Calculated properties

Compound	Symmetry	Method	Result	expt.
Li3NaCs2As2	Pm	r2SCAN+rVV10 shifted to the HSE06 gap	refractive index at 589 nm (along b) 2.68; refractive index at 589 nm (perpendicular to the ab plane) 2.91; refractive index at 589 nm (along a) 3.27	-
RhSbP	P2_1/c	r2SCAN shifted to the HSE06 gap	refractive index at 589 nm (along b) 4.47; refractive index at 589 nm (at 31° from c) 4.77; refractive index at 589 nm (at 54° from a) 5.39	-
Rh2Cs3H9	P6_3/mmc	r2SCAN shifted to the HSE06 gap	refractive index at 589 nm (across c) 1.78; refractive index at 589 nm (along c) 1.97	-
ZnBa2SbAs	P2_1/m	r2SCAN+rVV10 shifted to the HSE06 gap	refractive index at 589 nm (at 48° from a) 3.44; refractive index at 589 nm (at 31° from c) 3.58; refractive index at 589 nm (along b) 4.04	-
TcSe3O4	Pm	r2SCAN+rVV10 shifted to the HSE06 gap	refractive index at 589 nm (along b) 1.89; refractive index at 589 nm (perpendicular to the bc plane) 2.63; refractive index at 589 nm (along c) 2.80	-
PaCaAsO2	I4mm	r2SCAN shifted to the HSE06 gap	refractive index at 589 nm (across c) 3.87; refractive index at 589 nm (along c) 3.81	-
orthorhombic KBF4	-	r2SCAN shifted to the HSE06 gap	refractive index at 589 nm (along a) 1.36; refractive index at 589 nm (along b) 1.35; refractive index at 589 nm (along c) 1.35	refractive index 1.3 (avogadrite, at 589 nm)
C7H7ClN2O3	C2/c	r2SCAN+rVV10 shifted to the HSE06 gap	refractive index at 589 nm (at 42° from a) 1.68; refractive index at 589 nm (along b) 1.76; refractive index at 589 nm (at 22° from c) 2.13	-
K3BP2	C2/c	r2SCAN+rVV10 shifted to the HSE06 gap	refractive index at 589 nm (along b) 2.01; refractive index at 589 nm (at 50° from c) 2.01; refractive index at 589 nm (at 29° from a) 2.98	-
Ti4YLa3O14	R-3m	r2SCAN shifted to the HSE06 gap	refractive index at 589 nm (across c) 2.29; refractive index at 589 nm (along c) 2.28	-
Ga2Na2GeS6	Fdd2	r2SCAN shifted to the HSE06 gap	refractive index at 589 nm (along a) 2.21; refractive index at 589 nm (along b) 2.20; refractive index at 589 nm (along c) 2.19	-
PdLiH2F8	P-1	r2SCAN+rVV10 shifted to the HSE06 gap	refractive index at 589 nm (at 4° from b) 0.73; refractive index at 589 nm (at 15° from c) 1.83; refractive index at 589 nm (at 14° from a) 2.67	-